First-principles data

Mn occupying Co sites at the coincidence-lattice interface of B20-structured CoSi(001) against Ti-terminated TiN(111), solute on an Co site 3.0 Å from the interface, one per 1.15 nm², 6:15 cell match, 0° rotation, TiN strain 1.5% and -2.4%
functional: r2SCAN
remark: not checked against measurements; an idealized interface, with no sites tried inside the TiN; r2SCAN probably overstates its magnetism; the host has moments that may be an artifact; the interface was relaxed in a higher electronic state
solute segregation energy, referenced to a substitutional site in bulk CoSi (negative values favour segregation): -0.17 eV